First-principles data

Cr(C2H8NO)(OH)(H2O)4³⁺ (aq), octahedral, quartet, ligand bound by 1 alcohol OH, protonated at amine N and coordinated alcohol O; ligand, in any protonation state: ethanolamine
functional: B3LYP-D4/C-PCM with no outer waters
bond length from Cr to the ligand's alcohol OH: 2.013 Å
bond length from Cr to hydroxide: 1.867 Å
shortest bond length from Cr to water: 2.014 Å
longest bond length from Cr to water: 2.067 Å